{"formula": "wurtzite AlN with Ge on 18.8% of the cation sites and compensating vacancies on 6.25% of the cation sites", "case": "stress-free, one quasi-random Al36Ge9N48 cell", "xc": "HSE06", "static dielectric constant perpendicular to c at fixed strain": 8.11, "κ33 (static, fixed strain)": 10.13}